Computed values

At the r2SCAN+rVV10 level, monoclinic ScBiO3(001) (No. 14) (7.5 Å thick film) shows an electron affinity of 2.39 eV.